{"formula": "tetragonal ordered AlAs0.5P0.5", "sg": "P-4m2", "xc": "r2SCAN+D3(BJ)", "remark": "doubtful: it includes the strain energy of another functional's geometry", "energy relative to the composition-weighted average of AlAs and AlP in their F-43m forms [meV atom⁻¹]": 6.658}
{"formula": "WSiGe", "sg": "Pmmn", "case": "(010) surface, 12.1 Å film", "xc": "r2SCAN meta-GGA", "work function Φ [eV]": 4.60}
{"formula": "trigonal FeI2", "sg": "P-3m1", "case": "substitutional Ga impurity at the Fe site, 1 in 8", "xc": "PET-OMat-S (machine-learned potential)", "remark": "doubtful: it includes the strain energy of another functional's geometry", "substitutional energy [eV]": -0.98}
{"formula": "monoclinic Ge2SiN4(010) surface", "sg": "P2_1/m", "case": "7.6 Å film", "xc": "DFT (PBE)", "conduction band minimum below the vacuum level [eV]": 4.82}
{"formula": "GeSe", "case": "Pb substituting for Ge in a sheet, 1 in 16", "xc": "HSE06@PBE", "calculated largest gap near E_F [eV]": 1.387, "calculated HOMO-LUMO gap [eV]": 1.387}
{"formula": "monoclinic AlGaO3", "sg": "Pm", "xc": "MACE-MPA-0+D3(BJ) (machine-learned potential)", "E_f [eV/atom]": -2.57}
{"formula": "Rb", "sg": "Im-3m", "case": "Ba substituting for Rb, 1 in 32", "xc": "rev-vdW-DF2", "density of states N(E) averaged over approximately E_F ± 0.4 eV [states/eV per atom]": 0.959}
{"formula": "monoclinic ordered Sc0.6Ga0.4N", "sg": "C2/m", "xc": "DFT (PBEsol)", "electron effective mass m* [mₑ]": 0.46}